Simulation summary

- Ba2WO5 in Pnma, #62, (001) surface: r²SCAN E_surf 0.5 J/m²
- Na7Mg8CdOF23 in Pm, #6, (001) surface: r2SCAN+rVV10 E_surf 0.8 J/m²
- Sc5HfN5 in C2/m, #12, (101) surface: r2SCAN+rVV10 work function Φ 2.4 eV
- cadmium metasilicate in P-1, #2: r²SCAN formation energy from the elements -2.4 eV/atom; vs expt.: CdSiO3 (phase not stated): formation enthalpy = -1189 kJ/mol, or -2.465 eV/atom (298 K)
- Lu6Mg3O2N2Se6F2 in P-1, #2: r2SCAN+rVV10 formation energy from the elements -2.5 eV/atom
- Ac2AsSe in R-3m: r²SCAN specific surface energy of the easiest face in its most favourable termination 0.60 J/m², work function ϕ of the energetically favoured termination of the easiest-to-form crystal face 2.21 eV
- NiNbF8 in P-1, #2: HSE06 calculated minimum vertical gap between the valence and conduction bands 2.05 eV, bandgap calculated with spin–orbit coupling (SOC) 1.95 eV
- hafnium diantimonide in I4/mcm, #140, (310) surface: r2SCAN+rVV10 work function Φ 5.0 eV
- Ti47RuBeGe47 in Pm, #6: r²SCAN formation energy from the elements -0.6 eV/atom
- ScNbF7 in P42nm: BEEF-vdW ρ 3.49 g/cc
- Sc8Zr4ReCo2InSi2 in Immm: r²SCAN ρ 5.39 g/cc, formation energy ΔEcp relative to the most competing phases 64 meV atom⁻¹, atomisation energy per atom 5.05 eV/atom, DOS at EF 0.60 per eV per atom
- Zr2TaSi in P4_2/n, #86, (001) surface: r²SCAN E_surf 1.9 J/m²
- Ta4BeSi3As4 in P-42m: r2SCAN, quasi-harmonic to first order direction-averaged linear expansion coefficient αL(300 K) computed with the r2SCAN functional 7.3 10⁻⁶/K, r²SCAN mean coefficient of linear thermal expansion (CLTE) between 300 and 1000 K 8.0 10⁻⁶/K, Grüneisen γ (300 K, r²SCAN) 1.53, (∂P/∂T)_V at room temperature (r2SCAN) 3.59 MPa/K, r2SCAN a-axis CTE at room temperature 7.6 10⁻⁶/K, r2SCAN b-axis CTE at room temperature 7.6 10⁻⁶/K
- Ni3Sb in Pmmn, #59: r²SCAN bulk modulus K 189 GPa
- RbLaO2 in R-3m, (10-14) surface: r²SCAN ionization energy 3.5 eV
- CsNi2B2 in Pmm2, #25: r²SCAN specific surface energy of the easiest face in its most favourable termination 0.10 J/m²
- CuRh2Te4 in C2/m: r2SCAN+rVV10 formation energy from the elements -0.4 eV/atom
- Zr32BC24N7 in Pmmm, (001) surface: the study of adsorption in HSE06+D4 (starting from r2SCAN's structures) E_ads(H) from HSE06+D4 -0.78 eV, E_ads(N) from HSE06+D4 -1.25 eV, E_ads(H) − E_ads(N) (HSE06+D4) 0.47 eV
- CrTiO3 in P-1: r2SCAN+U ρ 4.79 g/cc, formation energy ΔEcp relative to the most competing phases 23 meV atom⁻¹
- Y3BiO6 in Ia-3, #206: PBEsol, with faces that a learned potential relaxed and DFT didn't energy of formation of a 5 nm nanocrystal based on surface slabs optimised with an ML potential instead of DFT -2.913 eV/atom
- Ba2YPd3 in P-4m2, #115: r²SCAN net magnetization 0.0 μB per atom
- BaZrTi5O3N5 in I4/mmm, #139: r²SCAN ρ 5.60 g/cc, formation energy ΔEcp relative to the most competing phases 71 meV atom⁻¹, atomisation energy per atom 6.66 eV/atom, DOS at EF 0.24 per eV per atom
- Ca7MoO7 in P4/nmm, #129: r²SCAN specific surface energy of the easiest face in its most favourable termination 0.78 J/m²
- ZnAlTaO5 in Cc, #9: DD-r2SCANH with spin-orbit coupling DD-r2SCANH minimum direct gap minus fundamental gap 0.15 eV